First-principles data

Q: What does r²SCAN give for cubic Nb3W (space group Fm-3m)?
A: The net magnetic moment μ is 0.0 μ_B/atom.